Computed values

Compound	Space group	System	Functional	Work function [eV]
hexagonal Ti5Si3C (0001)	P63/mcm, No. 193	-	DFT (PBEsol)	3.35
SmCu4Ag	F-43m	(110) surface	DFT (r2SCAN)	3.78
monoclinic AuRuTe4 (001)	P2/m, No. 10	-	DFT (r2SCAN)	5.10
tetragonal TaPd6Zn (112)	P4/mmm, No. 123	-	DFT (r2SCAN)	4.86
La3Pd4Zn4	Immm	(114) surface	DFT (r2SCAN)	3.33
LaNiSb2	P4/nmm	(101) surface, no spin	r²SCAN+rVV10	4.41
monoclinic Hf3BTe3 (001)	P21/m, No. 11	-	DFT (r2SCAN)	4.86
tetragonal ThNi2P2 (111)	P4/nmm, No. 129	spin polarization neglected	DFT (r2SCAN)	3.89
tetragonal NiRh3 (111)	I4/mmm, No. 139	-	DFT (PBEsol)	4.96
monoclinic Mg3NiGa3 (20-1)	C2/m, No. 12	spin polarization neglected	DFT (r2SCAN)	3.75
monoclinic Hf4CuGe4 (31-3)	C2/m, No. 12	-	DFT (r2SCAN)	3.86
AgSnTe2	R-3m	(11-26) surface	r²SCAN+rVV10	4.79